Computed values

compound	space group	case	measured	functional	remark	work function Φ [eV]
TaTe2	#166	2D sheet, 1L	-	r²SCAN+rVV10	-	4.53
hexagonal close-packed Zr(0001) surface	-	12.8 Å thick	Zr (P63/mmc): work function 4.12 eV (thermionic emission)	PBEsol	-	4.31
GaSBr	-	As_S center in a sheet, As doping level: 25%	-	PBEsol+D3(BJ)	doubtful	5.83
NbP2(100) surface	#12	7.7 Å thick	-	rev-vdW-DF2	-	4.04
TiW2(100) surface	#12	7.8 Å thick	-	PBE	-	3.68
C54 TiSi2(010) surface	#70	6.2 Å thick	TiSi2 (Fddd): work function 3.95 eV	PBEsol	-	4.74
LiAuCuIn(110) surface	#216	8.8 Å thick	-	PBEsol	-	3.80
Pt2Mo-type VNi2(001) surface	-	11.4 Å thick	-	LDA	-	4.71